## AsGa (F-43m, #216), compressed along the [111] axis, cell otherwise free to relax
r2SCAN results
elastic modulus E in the small-strain limit: 140 GPa

## Zr(NMe2)4 adsorbed on bare rutile TiO2(110), 0.87 intact molecules per nm²
r2SCAN+rVV10 results
remark: partly dissociated, with a bond stretched by over 18%; the gap nearly closes, so it's sensitive to the cell and method; at best metastable, as a reacted form is lower in r2SCAN+rVV10
surface preparation energy (distortion to the adsorption geometry): 3.01 eV
adsorbate preparation energy: 3.83 eV
interaction energy (E$_{int}$) of the distorted fragments, adsorbate and surface: -9.65 eV
dispersion component of the adsorption energy from the nonlocal correlation functional: -1.23 eV

## electron-induced fragmentation of a free Hf(SH) molecule into a singly charged hafnium cation, neutral SH and 2 outgoing electrons
r2SCAN-D4//ωB97X-D3(BJ) results
remark: not checked against measurements; an atom's spin-orbit lowering may be too small; the neutral has a lower form
thermochemical threshold E$_{th}$(0 K): 10.37 eV

## gas-phase oxidative addition MoCp2 + SiH4 → MoH(SiH3)Cp2
ωB97M-V//ωB97X-D3(BJ) results
remark: spin-contaminated
Eckart tunnelling correction κ at 100 °C for the highest transition state in the singlet channel: 1
Eckart tunnelling correction κ at 200 °C for the highest transition state in the singlet channel: 1
Eckart tunnelling correction κ at 300 °C for the highest transition state in the singlet channel: 1
Eckart tunnelling correction κ at 400 °C for the highest transition state in the singlet channel: 1

## pristine Ir(111), C atom (bonded to 3 H and Ga; C-Ga 1.95 Å; one of 2 alike) of intact adsorbed GaMe3, areal coverage of 0.98 per square nanometer
r2SCAN+rVV10 results
remark: at best metastable, as a reacted form is lower
smallest bond length d(C–H): 1.09 Å
longest C–H bond length: 1.10 Å
z coordinate relative to the highest non-hydrogen atom of the slab without adsorbate: 3.7 Å

## a-In-Ga-O (cation ratio In:Ga = 3:1), In atom (bonded to 6 O at 2.03 to 2.38 Å), undefected host, quenched structure no. 3
LAK on r2SCAN geometries results
remark: such values missed their lab check, which had only other elements; a learned potential made the glass
indium-115 quadrupolar coupling C_Q: -199 MHz

## (100) silicon substrate, originally bare with buckled dimers in a p(2×2) pattern, that has taken up 8.5 × 10¹⁴ Cl atoms cm⁻², recoil ejection of SiCl3 from the surface, 1.18 nm² cell, 0 K, one simulation of a 3.378 eV kick along the outward normal to the whole SiCl$_{3}$ unit, which is anchored by 1 Si-Si bond and whose Si sits 1.35 Å below the top atom
r2SCAN molecular dynamics results
remark: may be off, as the trajectory didn't conserve energy well
atomic-sphere magnetic moment of the SiCl$_{3}$ group at t = 23.68 fs: 0.00 Bohr magnetons
atomic-sphere magnetic moment of the SiCl$_{3}$ group at t = 51.5 fs: 0.00 Bohr magnetons
atomic-sphere magnetic moment of the SiCl$_{3}$ group at t = 87.27 fs: 0.00 Bohr magnetons
atomic-sphere magnetic moment of the SiCl$_{3}$ group at t = 158.82 fs: 0.39 Bohr magnetons
atomic-sphere magnetic moment of the SiCl$_{3}$ group at t = 425.12 fs: 0.53 Bohr magnetons

## gas-phase DEA reaction POCl$_{3}$ + e⁻ → PCl$_{3}$ + O⁻
PBE0-D3(BJ)//ωB97X-D3(BJ) results
remark: not checked against measurements
thermochemical threshold E$_{th}$(0 K): 3.78 eV

## Al$_{3}$Ru$_{2}$ (I4/mmm, #139), antisite disorder, LRO parameter 0.90, ordered = 1, random = 0
PBEsol results
calculated density: 6.91 g cm⁻³
relative volume difference from the pristine crystal with the same number of sites (uncertain by 0.5 percentage points or more): 1.0 %

## wurtzite-type AlN with zinc substituted on 12.5% and hafnium on 12.5% of the cation sites, σ = 0, monodomain, single SQS configuration, Al$_{36}$Zn$_{6}$Hf$_{6}$N$_{48}$
PBEsol results
remark: not checked against measurements
second-order elastic constant C11: 321 GPa
second-order elastic constant C12: 142 GPa
second-order elastic constant C13: 121 GPa
second-order elastic constant C33: 250 GPa
second-order elastic constant C44: 93 GPa

## amorphous In-Ga-Zn oxide (In:Ga:Zn = 5:1:3), Zn atom (bonded to 4 O; 3.85 Å from the defect) at interstitial H (charge -1; as H on metal; nearest metals In at 1.8 Å, In at 2.1 Å, Zn at 2.3 Å, In at 3.2 Å and In at 3.3 Å)
r2SCAN results
remark: such values missed their lab check; a learned potential made the glass; usually not the lowest form at this charge; includes a lasting rearrangement of the glass; the sign means little, as η is near 1
⁶⁷Zn NQCC (C_Q): -41.8 MHz
quadrupole asymmetry parameter η: 0.93

## reaction Rh(hfac)(CO)2* + O* → Rh(hfac)(CO)* + CO2* on Rh(111), hfac: hexafluoroacetylacetonate
harmonic transition-state theory on r2SCAN+rVV10//rev-vdW-DF2 results
remark: the same calculation in rev-vdW-DF2 missed its lab check on barriers; the saddle is only one stage's, and another may be higher; DFT didn't follow the whole path; the slab's lower magnetic state isn't used
log10 of the forward rate constant in s⁻¹ at 200 °C, per site at unit coverages: -2.6
log10 of the forward rate constant in s⁻¹ at 300 °C, per site at unit coverages: 0.1
log10 of the forward rate constant in s⁻¹ at 400 °C, per site at unit coverages: 2.0
log₁₀(k_−1/s⁻¹), reverse step, per site with θ = 1 for each reacting adsorbate, T = 300 °C: 9.4

## CH$_{3}$C(CH)CH$_{2}$ on the (110) surface of molybdenum
rev-vdW-DF2 results
nearest surface Mo distance from adsorbate C: 2.18 Å
nearest surface Mo distance from adsorbate H: 2.04 Å
carbon–hydrogen bond length in the adsorbate: 1.15 Å
longest C–C bond in the adsorbed species: 1.50 Å

## bare alpha-Al$_{2}$O$_{3}$ (0001), Si atom (bonded to 2 H and 2 Cl) of intact adsorbed SiH2Cl2, areal coverage of 0.73 per square nanometer
r2SCAN on r2SCAN+rVV10 geometries results
remark: at best metastable, as a reacted form is lower
atoms-in-molecules (AIM) charge on Si in the ground state: 2.69 e
final-state Bader charge of Si, including the core-hole charge: 1.79 e
adsorbate's uptake of Bader electrons in response to core ionisation (overstates the charge transfer): 0.20

## fluorinated monoclinic ZrO2(-111), with 18.0 F per nm², reaction Zr(py)2* + 4 F* → Zr vacancy + ZrF4(py)2(g) (py = pyridine) at a top Zr atom (originally bonded to already come out onto the surface, 6.4 Å from its site, and has 6 F), in a rebuilt form of the surface, 1.33 nm² cell
rev-vdW-DF2//r2SCAN+rVV10 results
remark: not checked against measurements; crowded by its periodic images; includes a rearrangement of the surface; the surface has many rebuilt forms, and lower ones may exist; the surface is metastable, as it has a lower form
desorption energy of the etching product: 3.20 eV

## clean Co(0001) vs. amorphous SiO$_{2}$ with 4.1 OH/nm², initial uptake of MoCl5 after the inhibitor aniline (100 Pa; a full layer wherever it stays), 10 Pa precursor partial pressure
transition-state theory on rev-vdW-DF2//r2SCAN+rVV10 (no better than guessing on published processes) results
remark: this method missed its lab check on sticking probabilities; first steps on ideal surfaces, not a film's selectivity; one patch of a glass that a learned potential made; the slab has a lower form; this approach missed its lab check on selectivity; uptake on Co(0001) may be too high; uptake on SiO2 may be too low
log10 of the uptake rate ratio of Co(0001) to SiO$_{2}$ at 250 °C: 2.0
log10 of the uptake rate ratio of Co(0001) to SiO$_{2}$ at 400 °C: 2.5

## bare RuAl(110) surface, surface Ru atom (bonded to 6 Al and 4 Ru, and to Cl of the adsorbate; 0.2 Å above the adsorbate-free surface's top heavy atom; one of 4 alike) beside intact adsorbed HfCl4, areal coverage of 1.00 per square nanometer
r2SCAN+rVV10 results
remark: at best metastable, as a reacted form is lower
smallest bond length d(Ru–Al): 2.54 Å
longest Ru–Al bond length: 2.69 Å
smallest bonded Ru–Ru distance: 2.99 Å
maximum Ru–Ru bond length: 3.11 Å
Ru–Cl bond length to the adsorbate: 2.50 Å

## Cl scission step SiClOC(CH$_{3}$)(CHC(CH$_{3}$)(O))* → SiOC(CH$_{3}$)(CHC(CH$_{3}$)(O))* + Cl* on the Si termination of CoSi$_{2}$(111)
harmonic transition-state theory on r2SCAN+rVV10//rev-vdW-DF2 results
remark: the same calculation in rev-vdW-DF2 missed its lab check on barriers
log10(k$_{f}$/s⁻¹) at 200 °C: 0.8
log10(k$_{f}$/s⁻¹) at 300 °C: 2.9
log10(k$_{f}$/s⁻¹) at 400 °C: 4.4
log₁₀(k_−1/s⁻¹), reverse step, per site with θ = 1 for each reacting adsorbate, T = 300 °C: 5.2

## H-precovered GaN(0001), reaction site excepted, reaction OH* + H* → H2O(g) (recombinative desorption) at two neighbouring top atoms (Ga-OH and Ga-H), 0.75 ML H coverage, 1.05 nm² surface cell
r2SCAN+rVV10 results
remark: not checked against measurements
reaction energy with products at infinite separation: 2.84 eV
reaction energy to the adsorbed products, before desorption: 1.60 eV
energy required to desorb the gaseous product: 1.24 eV

## AA-stacked bilayer WS$_{2}$ (parallel, AbA AbA), -2% in-plane biaxial strain, sites labeled bottom to top, uppercase for anions and lowercase for cations
LDA results
remark: not checked against measurements
relative energy with respect to AbA BcB stacking: 58.48 meV per unit cell
van der Waals gap (distance between facing atomic planes): 3.675 Å

## the gas-phase ion-pair formation e⁻ + SiH3(SMe) → SiH3⁺ + SMe⁻ + e⁻
B2GP-PLYP-D3(BJ)//ωB97X-D3(BJ) results
remark: not checked against measurements
thermochemical threshold E$_{th}$(0 K): 9.81 eV

## interstitial O$_{2}$ in an amorphous In–Ga–Zn oxide with atomic ratio In:Ga:Zn = 3:1:1, at a void-edge site hosting molecular O$_{2}$ (S = 1) at q = 0, neither O coordinated to a metal
DD-PBE0 results
remark: a learned potential made the glass; not checked against measurements, and a related check on crystals missed; one site in one model
trap depth E$_{c}$ − E$_{t}$ (0/-2): 0.50 eV
trap depth E$_{c}$ − E$_{t}$ (0/-1): 0.77 eV
trap depth E$_{c}$ − E$_{t}$ (-1/-2): 0.23 eV

## electron-induced cleavage of a free IrF$_{3}$(NH$_{2}$) molecule into neutral IrF$_{3}$, the NH$_{2}$⁺ fragment ion and 2 outgoing electrons
CCSD(T)//ωB97X-D3(BJ) results
remark: not checked against measurements
thermochemical threshold E$_{th}$(0 K): 14.23 eV

## bare Co(0001) surface, pentakis(dimethylamido)tantalum adsorbed, A = 0.84 nm² per cell
transition-state theory on r2SCAN+rVV10 results
remark: crowded by its periodic images
Arrhenius E$_{a}$ for molecular desorption at 250 °C: 1.38 eV
log10 of the desorption prefactor of the molecularly adsorbed species in s⁻¹ at 250 °C: 18.6
log10 of the rate coefficient for molecular desorption in s⁻¹ at 150 °C: 2.1
log10 of the rate coefficient for molecular desorption in s⁻¹ at 250 °C: 5.2
log10 of the rate coefficient for molecular desorption in s⁻¹ at 350 °C: 7.4
log10 of the rate coefficient for molecular desorption in s⁻¹ at 450 °C: 8.9